{"compound": "zinc-blende GaAs", "space_group": "F-43m", "system": "-2% biaxial strain in the (001) plane", "method": "DFT (PBE)", "density ρ [g/cc]": 5.125, "mean nearest-neighbour (NN) spacing [Å]": 2.479, "shortest Ga–neighbor distance in the first coordination shell [Å]": 2.479, "d_max from Ga to its first coordination shell [Å]": 2.479, "out-of-plane strain ε⊥ for the (001) orientation [%]": 1.734, "lab value": "unstrained GaAs (cubic, F-43m): density 5.32 g/cm³ (298 K)"}
{"compound": "monoclinic copper metavanadate", "space_group": "C2/m, monoclinic", "method": "DFT (PBE)", "density ρ [g/cc]": 3.730, "mean nearest-neighbour (NN) spacing [Å]": 1.744, "lattice parameter a [Å]": 9.673, "lattice parameter b [Å]": 3.588, "c-axis length [Å]": 6.823, "cell angle beta (conventional cell) [degrees]": 100.6}